| Compound | Symmetry | System | Functional | Remark | Result |
|---|---|---|---|---|---|
| GaAs | - | O_As-Vac_Ga, charge 0, spin 1, about Cs symmetry, nucleus: As with 4 Ga at 2.45 to 2.48 Å, 4.11 Å from the atom with the most spin, mean of 2 alike | r²SCAN on HSE06 geometries | - | ⁷⁵As NQCC 15.4 MHz; Voronoi spin population of the atom 0.044 electrons |
| Ga dangling bond (backed by two As and one O) with added F near the interface of Al2O3 on cation-terminated In0.5Ga0.5As(001) | - | bottom cation-terminated (001) In0.5Ga0.5As/Al2O3 interface #2, site 0.3 Å into In0.5Ga0.5As | hybrid DFT (HSE06) | one site in one model; shallow levels aren't counted; a lower structure may be missing; the passivant also bonds to other atoms | defect charge q stable over the whole In0.5Ga0.5As bandgap 0.00 e |
| MgO | Fm-3m | P on O's site, charge +2, spin 1/2, about C2 symmetry | hybrid DFT (HSE06) | this charge is never the stable one | total spin population on the Mg atoms 0.14 electrons; total spin population on the O atoms 0.29 electrons; total spin population on the P atoms 0.57 electrons |
| gas-phase reaction Rh(Me-amd)(C2H4)2 → Rh(C2H4)2 + Me-amd | - | Me-amd: N,N'-dimethylacetamidinato | r²SCAN-D4//PBE0-D3(BJ) | not checked against measurements | reaction enthalpy for bond cleavage at 298 K 315.3 kJ/mol |
| Mo(110) slab with a p(2×1) array of O adatoms in threefold-coordinated hollows (½ monolayer) | - | Si atom (in C3H9Si; bonded to 3 C, and to O of the surface) of reacted SiMe3Cl (split into C3H9Si (on O) and Cl (on Mo)), adsorbate coverage of 0.89 per nm² | r²SCAN ΔSCF on r²SCAN+rVV10 geometries | not checked against measurements; other products may be lower | Si 2p3/2 core-electron binding energy shift (ΔCEBE) from Si attached to 3 C and one Cl in an isolated Si(CH3)3Cl molecule after adding the work function of the surface without adsorbate -0.99 eV; initial-state part of the Si 2p3/2 shift (relative to Si bonded to 3 C and Cl in gaseous SiMe3Cl, after adding the adsorbate-free surface's work function) 0.69 eV; final-state (screening) part of the Si 2p3/2 shift (relative to Si bonded to 3 C and Cl in gaseous SiMe3Cl, after adding the adsorbate-free surface's work function) -1.68 eV |
| tetragonal (P42/nmc) HfO2 with Sc on 6.25% of the cation sites and compensating vacancies on 1.56% of the O sites | - | clamped to the polar phase's (111) plane at -3% biaxial strain, in its own lowest orientation, one quasi-random Hf30Sc2O63 cell | r²SCAN+rVV10 | the tetragonal cell is distorted, and is tetragonal only on average | mean Born dynamical charge of Sc 3.93 e; mean Born dynamical charge of Hf 5.04 e; mean Born dynamical charge of O -2.53 e |
| F-terminated amorphous Al2O3 (7.2 F nm⁻²) | - | surface Al atom (bonded to F and 4 O, and to F of the adsorbate; 3.4 Å below the adsorbate-free surface's top heavy atom) beside reacted SiF4 (split into F3Si (on Al, F and O) and F (on Al)), adsorbate coverage of 0.90 per nm² | r²SCAN ΔSCF on r²SCAN+rVV10 geometries | its lab check passed, but had no case like this; one small patch, and a learned potential made the glass; the surface is metastable, as it has a lower form; its calibration, in a metal, may not carry over; other products may be lower | Al 2p3/2 core ionization energy (relative to the vacuum level of the surface with no adsorbate, calibrated using one experimental peak) 81.65 eV |
| In-Zn-O in the amorphous phase (In:Zn at. ratio 5:1) | - | In atom (bonded to 6 O; 3.23 Å from the defect) at interstitial H (charge -1; as H on metal; nearest metals In at 1.9 Å, In at 2.0 Å, In at 2.2 Å, In at 3.2 Å and Zn at 3.3 Å) | DFT (r2SCAN) | such values missed their lab check, which had only other elements; a learned potential made the glass; usually not the lowest form at this charge | ¹¹⁵In quadrupole coupling C_Q (eQV_zz/h) -331 MHz; ηQ 0.39 |
| In2O3 in the amorphous phase | - | O atom (of a hydroxyl; neighbours In at 2.19 Å (which has 5 O), In at 2.34 Å (6 O), In at 2.37 Å (6 O); H at 0.992 Å; 0.99 Å from the defect) at interstitial H (charge -1; as a hydroxyl; nearest metals In at 2.6 Å, In at 2.7 Å, In at 3.0 Å, In at 3.2 Å and In at 3.2 Å) | DFT (r2SCAN) | not checked against measurements; a learned potential made the glass; it may ionize in a larger cell; metals trap two of the electrons, and in HSE06 such forms are almost never as stable as charge +1; includes a lasting rearrangement of the glass; without the cell's charged background, about 0.2 eV higher per unit of positive charge; with the core hole its sign may differ | initial-state ΔBE(O 1s) vs. the O mean in the defect-free film 0.96 eV; initial-state O 1s core-level shift (CLS) from the same atom's binding energy in the pristine structure 1.33 eV |
| low-density a-InGaZnO4 (ρ = 5.53 g/cm³) | - | O atom (of a hydroxyl; neighbours Zn at 1.93 Å (which has 4 O), Ga at 1.96 Å (5 O); H at 0.981 Å; 0.98 Å from the defect) at interstitial H (charge -1; as a hydroxyl; nearest metals Ga at 2.4 Å, Zn at 2.5 Å, Zn at 2.5 Å, Zn at 2.9 Å and Ga at 3.1 Å) | LAK ΔSCF on r²SCAN geometries | a learned potential made the glass; it may ionize in a larger cell; metals trap two of the electrons, and in HSE06 such forms are almost never as stable as charge +1; includes a lasting rearrangement of the glass; without the cell's charged background, about 0.2 eV higher per unit of positive charge | O 1s binding energy relative to the average for oxygen in the defect-free film 0.91 eV |
| silanol-terminated SiO2(101) in the α-cristobalite structure, αOH = 4.9 OH/nm² (single silanols only) | - | reaction O-Mo(NtBu)2(NMe2)* + H2O → O-Mo(NtBu)2(OH)* + HNMe2 (co-reactant's ligand exchange; following O-H* + Mo(NtBu)2(NMe2)2 → O-Mo(NtBu)2(NMe2)* + HNMe2; the grafted Mo is bonded to one O of the surface), 1.63 nm² supercell | RPBE//r²SCAN+rVV10 | not checked against measurements | ΔE_ads before reaction (negative if bound) -0.29 eV; reaction energy ΔE, separated reactants → separated products -0.08 eV; reaction energy from separated reactants to separated products, best site found -0.32 eV; E(adsorbed products) − E(separated reactants), before desorption -0.09 eV; E_des of the gaseous product 0.01 eV |
| clean platinum (111) surface | - | reaction Mo(MeCp)(CO)2(NO) → Mo(MeCp)(CO)(NO)* + CO* (Mo(MeCp)(CO)2(NO) = dicarbonyl(methylcyclopentadienyl)(nitrosyl)molybdenum), 1.07 nm² surface unit cell, gas-phase pressure of 10 Pa | transition-state theory on optB88-vdW//r²SCAN+rVV10 | r2SCAN+rVV10 missed its lab check on sticking probabilities; a lower path may exist; its electronic state is in doubt; with estimated vibrations | lg(r_net / s⁻¹) per site, competing pathways excluded, T = 150 °C 4.2; lg(r_net / s⁻¹) per site, competing pathways excluded, T = 250 °C 4.2; lg(r_net / s⁻¹) per site, competing pathways excluded, T = 350 °C 4.1; lg(r_net / s⁻¹) per site, competing pathways excluded, T = 450 °C 4.1 |
| dissociative electron attachment to gas-phase AuCl3 yielding Cl⁻ and AuCl2 | - | - | ωB97M-V//ωB97X-D3(BJ) | not checked against measurements | minimum energy thermochemically required for the reaction at 0 K -2.29 eV |
| CH3CHCHCH2/Rh(211) | - | - | r²SCAN+rVV10//rev-vdW-DF2 | the same calculation in rev-vdW-DF2 missed its lab check; the slab's lower magnetic state isn't used | formation energy relative to CH4(g) and H2(g) 1.84 eV |
| InP | - | point defect Pd_In | DD-RSH-CAM | less sure for a partly filled d or f shell; a charge may not be stable | (−1/−2) charge transition level above the VBM 1.32 eV; (−1/−2) charge transition level below the CBM 0.13 eV |
| complex formation step NbF5(H2O)2 + F⁻ ⇄ NbF6⁻ + 2 H2O in aqueous medium | - | - | ωB97M-V/C-PCM//B3LYP-D4 with no outer waters | the same calculation in ωB97M-V/SMD missed its lab check | log10 of the association constant at 25 °C 28.0 |